crystal	space group	system	method	remark	result
MoS₂	No. 194	2H polytype, in tension along [10-10], other stresses relaxed	r2SCAN+rVV10	-	gap between the layers (at 12.5% tensile strain) 3.070 Å; gap between the layers (at 15% tensile strain) 3.071 Å; gap between the layers (at 17.5% tensile strain) 3.067 Å; gap between the layers (at 20% tensile strain) 3.058 Å; gap between the layers (at 22.5% tensile strain) 3.046 Å; gap between the layers (at 25% tensile strain) 3.039 Å
ZrS2	P-3m1	1T polytype, in shear on (0001) along [2-1-10], other stresses relaxed	r2SCAN+rVV10	the indices depend on the axes' setting, which may be turned 180° about c from the usual one	gap between the layers (at 8.7% shear strain) 3.049 Å; gap between the layers (at 9.6% shear strain) 3.058 Å; gap between the layers (at 10.5% shear strain) 3.072 Å; gap between the layers (at 14% shear strain) 3.107 Å